Computed values

Formula; Case; Method; Remark; Result
amorphous InGaZnO4 of low density (5.53 g/cm³); "O atom (bonded to 1 In, 1 Ga and 1 Zn; 2.13 Å from the defect) at interstitial H (charge +1; as a hydroxyl; nearest metals Ga at 2.4 Å, Ga at 2.6 Å, Zn at 2.6 Å, Zn at 2.9 Å and Ga at 3.0 Å)"; DFT (r2SCAN); "not checked against measurements; a learned potential made the glass; without the cell's charged background, about 0.2 eV higher per unit of positive charge; with the core hole its sign may differ"; "O 1s binding energy shift in the initial-state approximation, relative to the O mean in the pristine film 0.24 eV; defect-induced initial-state shift in the O 1s binding energy of the same atom 0.26 eV"
diamond-cubic germanium; As substitutional neighboring a Si substitutional, at the measured lattice, charge +1, atom: Ge with 3 Ge at 2.45 to 2.46 Å and 1 As at 2.50 Å, 2.5 Å from the defect; HSE06 ΔSCF on r2SCAN geometries; "such values missed their lab check; one k-point can split like atoms by about 0.3 eV"; Ge 2p core-electron binding energy shift (ΔCEBE) relative to the pristine lattice 0.58 eV